Computed values

Calculations on near-interfacial V_O defect containing 2 added H atoms, a-HfO2 on a-InGaZnO4 (0.8 Å from interface 1 on the amorphous InGaZnO4 side) with r²SCAN (remark: one site in one model; a nearby site is lower; a lower state of another sort isn't counted; includes a wider rearrangement of the stack; a lower structure may be missing; not checked against measurements) yield a total energy gain from adding 2 free H atoms, charge state +2 throughout of 5.21 eV.
With HISS, we obtain for an O vacancy with added 2 H near the interface of amorphous SiO2 on amorphous InGaZnO4 (2.2 Å into the amorphous InGaZnO4 from interface 1) (remark: one site in one model; a lower structure may be missing; the passivant doesn't stay bonded at the defect; includes a wider rearrangement of the stack; an unsure charge correction; not checked against measurements) an E_bind(2 H) referenced to free atoms, positive for binding, at E_F = E_V of a-InGaZnO4 of 12.45 eV and a binding energy of 2 H relative to free atoms (positive = bound), with the Fermi level at midgap of amorphous InGaZnO4 of 8.89 eV.
With HISS, we obtain for near-interfacial V_O defect containing 2 added H atoms, a-HfO2 on a-InGaZn4O7 (0.6 Å from interface 1 on the amorphous InGaZn4O7 side) (remark: one site in one model; not checked against measurements) a total energy gain from adding 2 free H atoms, charge state +1 throughout of 3.98 eV and a total energy gain from adding 2 free H atoms, charge state 0 throughout of 4.76 eV.
With r²SCAN, we obtain for near-interfacial V_O defect containing 2 added H atoms, a-Al2O3 on a-InGaZn4O7 (1.0 Å from interface 1 on the amorphous InGaZn4O7 side) (remark: one site in one model; not checked against measurements) a total energy gain from adding 2 free H atoms, charge state +1 throughout of 3.61 eV and a total energy gain from adding 2 free H atoms, charge state 0 throughout of 4.45 eV.
With r²SCAN, we obtain for near-interfacial V_O defect containing 2 added H atoms, a-Al2O3 on a-InGa3Zn2O8 (0.3 Å from interface 1 on the amorphous InGa3Zn2O8 side) (remark: one site in one model; not checked against measurements) a total energy gain from adding 2 free H atoms, charge state +1 throughout of 3.38 eV and a total energy gain from adding 2 free H atoms, charge state 0 throughout of 3.94 eV.
Calculations on near-interfacial V_O defect containing 2 added H atoms, a-Al2O3 on a-In3GaZn2O8 (0.4 Å from interface 1 on the amorphous In3GaZn2O8 side) with HISS (remark: one site in one model; a lower structure may be missing; not checked against measurements) yield a total energy gain from adding 2 free H atoms, charge state +2 throughout of 5.39 eV and a passivation energy gain relative to 2 free H atoms (positive = bound), for the Fermi level at E_C in a-In3GaZn2O8 of 5.39 eV.
Calculations on near-interfacial V_O defect containing 2 added H atoms, a-Al2O3 on a-InGaZnO4 (0.7 Å from interface 2 on the amorphous InGaZnO4 side) with r²SCAN (remark: one site in one model; a lower structure may be missing; not checked against measurements) yield a total energy gain from adding 2 free H atoms, charge state +2 throughout of 5.83 eV.
With HSE06, we obtain for an O vacancy with 2 added H atoms near the amorphous Al2O3/bixbyite In2O3(001) interface (1.2 Å from interface 1 on the amorphous Al2O3 side) (remark: one site in one model; a lower structure may be missing; the passivant doesn't stay bonded at the defect; includes a wider rearrangement of the stack; its depth differs with its charge; not checked against measurements) a binding energy (positive if bound) relative to 2 free H atoms (Fermi level at the VBM of bixbyite In2O3) of 10.29 eV, a binding energy (positive if bound) relative to 2 free H atoms (Fermi level at mid-gap of bixbyite In2O3) of 7.68 eV and a binding energy (positive if bound) relative to 2 free H atoms (Fermi level at the CBM of bixbyite In2O3) of 5.08 eV.
With HISS, we obtain for near-interfacial V_O defect containing 2 added H atoms, a-HfO2 on a-InGa3Zn2O8 (5.8 Å from interface 1 on the amorphous HfO2 side) (remark: one site in one model; a lower structure may be missing; not checked against measurements) a total energy gain from adding 2 free H atoms, charge state +2 throughout of 4.84 eV and a passivation energy gain relative to 2 free H atoms (positive = bound), for the Fermi level at E_C in a-InGa3Zn2O8 of 4.84 eV.
With r²SCAN, we obtain for an O vacancy with added 2 H near the interface of orthorhombic Hf0.5Zr0.5O2(100) on amorphous SiO2 (d = 0.3 Å from interface 1, in the o-Hf0.5Zr0.5O2 region) (remark: one site in one model; not checked against measurements) a total energy gain from adding 2 free H atoms, charge state +2 throughout of 5.06 eV, a total energy gain from adding 2 free H atoms, charge state 0 throughout of 5.12 eV, a total energy gain from adding 2 free H atoms, charge state -1 throughout of 4.96 eV, a total energy gain from adding 2 free H atoms, charge state -2 throughout of 5.26 eV, a binding energy (positive if bound) relative to 2 free H atoms (Fermi level at mid-gap of orthorhombic Hf0.5Zr0.5O2) of 5.06 eV and a binding energy (positive if bound) relative to 2 free H atoms (Fermi level at the CBM of orthorhombic Hf0.5Zr0.5O2) of 5.26 eV.
With HISS, we obtain for a Si vacancy with added 2 H near the interface of SiO2 on the polar faces of 4H-SiC (3.2 Å deep in 4H-SiC, interface 1, Si-face (0001) 4H-SiC/SiO2) (remark: one site in one model; the defect moves or rebonds away from this site; not checked against measurements) a binding energy (positive if bound) relative to 2 free H atoms (Fermi level at mid-gap of 4H-SiC) of 8.21 eV.
With HSE06, we obtain for near-interfacial V_O defect containing 2 added H atoms, a-HfO2 on a-In2O3 (0.6 Å from interface 1 on the amorphous In2O3 side) (remark: one site in one model; a lower structure may be missing; the passivant doesn't stay bonded at the defect; not checked against measurements) a total energy gain from adding 2 free H atoms, charge state +2 throughout of 6.24 eV.